DFT results

Within ωB97X-D3(BJ), gaseous [(CuBr)2]⁺ (doublet, cation of: copper monobromide dimer) is found to have a net charge on each Cu atom from Hirshfeld population analysis of 0.56 e, a net charge on each Br atom from Hirshfeld population analysis of -0.06 e, a Hirshfeld spin density on each copper atom of 0.27 and a Hirshfeld spin density on each bromine atom of 0.23. Within r²SCAN, a Zn atom (bonded to 4 O; 3.00 Å from the defect) at interstitial H (charge +1; as a hydroxyl; nearest metals Zn at 2.2 Å, Zn at 2.3 Å, Zn at 2.4 Å, In at 2.8 Å and In at 2.9 Å) in amorphous In-Ga-Zn oxide (In:Ga:Zn = 5:1:6) (remark: such values missed their lab check; a learned potential made the glass) is found to have a ⁶⁷Zn NMR quadrupolar coupling parameter C_Q of 13.0 MHz and an electric-field-gradient (EFG) asymmetry η of 0.44. The band of the antisymmetric Hf-Cl stretch of Cl bonded to Hf (mixed with the skeletal bend at In bonded to six O; antisymmetric In-O stretch of OH bonded to three In; the lower in wavenumber of 2 such; one mode per cell) at the reacting site after the step O-H* + HfCl4 → O-HfCl3* + HCl on hydroxylated bixbyite-type In2O3(111) (3.4 bridging OH nm⁻²) (1.8 nm² cell) was studied in r2SCAN+rVV10 (remark: the product may have lower forms), where its d_avg of the bonds involved in the stretching mode equals 2.425 Å and its Cartesian interatomic force constant along the bond equals 8.1 eV/Å². The reaction [C6H4N3]* + Mo(CO)6 → [C6H4N3]Mo(CO)5* + CO at a full inhibitor layer of benzotriazole (bound by benzotriazole + OH* → C6H4N3* + H2O; 2.1 per nm²), less one molecule per cell, on amorphous SiO2 with 4.1 OH/nm² (1.45 nm² cell) was studied in rev-vdW-DF2//r2SCAN+rVV10 (remark: not checked against measurements; from a constrained structure, not a true saddle; one patch of a glass that a learned potential made; the reference layer relaxed to a lower form; the slab has a lower form), where its transition-state energy referenced to the reactants at infinite separation equals 0.97 eV and its transition-state energy relative to the adsorbed state equals 1.47 eV. Within r²SCAN, Cu3Au-type SnPt3 (remark: the lattice has imaginary phonons at 295 K in one or more functionals) is found to have an a of 4.026 Å. Measurements on it find a = 3.993 Å (ordered Cu3Au type). Os2B3 (P63/mmc) (r2SCAN structure) was studied in HSE06 + Boltzmann transport with a constant mean free path (remark: the same calculation in r2SCAN missed its lab check), where its 295 K ordinary Hall coeff. (low field, B along a, − for electrons, + for holes) equals 5.30 ×10⁻¹⁰ m³/C, its ordinary weak-field Hall coefficient at 295 K with the field along the c axis (negative for electron-like carriers) equals -1.91 ×10⁻¹⁰ m³/C and its ordinary Hall coefficient R0 in the weak-field limit at 295 K, averaged over directions (negative for electron-like carriers) equals 2.90 ×10⁻¹⁰ m³/C. Within vdW-DF2, EtOH adsorbed on bare TiN(100) (coverage 0.86 per nm², intact) is found to have a minimum O-Ti distance between adsorbate O and surface Ti of 2.34 Å. An F atom (bonded to Si of the surface; one of 2 alike) of reacted XeF2 (split into Xe (with no bond to the surface) and 2 × F (on Si)) on Si(100)-(2×1) with the dangling bond of every dimer atom saturated by one F (coverage 0.85 per nm²) was studied in PBEsol ΔSCF on r2SCAN+rVV10 geometries (remark: not checked against measurements; other products may be lower), where its ΔBE(F 1s) vs. F bonded to Xe in XeF2(g) equals 0.52 eV.